crystal & space group & system & functional & E_vac − E_CBM [eV] \\
\hline
LaBr3 & - & (0001) film, about 11 Å thick & HSEsol & 2.71 \\
tetragonal CaCs₂F₄(001) surface & I4/mmm & 22.1 Å film & PBEsol & 0.57 \\
CaCuBi & Pnma & (010) surface, 6.9 Å film & HSE06 & 3.55 \\
monoclinic ZnBeS₂(11-20) surface & Cm & 5.4 Å film & r²SCAN & 3.65 \\
BaTiSe3 & P3m1 & (11-20) surface, 9.0 Å film & HSE06 & 2.86 \\
orthorhombic perovskite VScO₃(001) surface & - & 7.5 Å film & r2SCAN+rVV10 & 3.80 \\
monoclinic SnGe₃Se₃Te(010) surface & Cm & 4.1 Å film & r²SCAN & 3.87 \\
orthorhombic SrRbCl₃(001) surface & Pnma & 7.6 Å film & HISS & 1.69 \\
Ca₄GeS₅ & - & thin film exposing the (100) face, about 9 Å thick (on the ordered crystal's own axes), with Cd for the outermost Ca & r²SCAN & 3.61 \\
trigonal LuLiSTe(11-20) surface & P3m1 & 6.1 Å film & HSE06 & 2.84 \\
trigonal WAl₂O₆(11-20) surface & P-31m & 9.5 Å film & LDA & 5.29 \\
PbSbO₂I & - & thin film exposing the (110) face, about 11 Å thick (on the ordered crystal's own axes), with Cl for the outermost I & LDA & 3.61 \\
tetragonal TiCu₂Li₂S₄(001) surface & I-42m & 22.5 Å film & r²SCAN & 2.07 \\
monoclinic Nb₂Ba₂O₇(110) surface & C2/m & 6.2 Å film & r²SCAN & 1.70 \\
Ag2PdCoF6 & P-1 & (110) surface, 6.4 Å film & r²SCAN & 6.36 \\
TlInF3 & I4/mmm & (100) surface, 6.5 Å film & HSE06 & 2.81 \\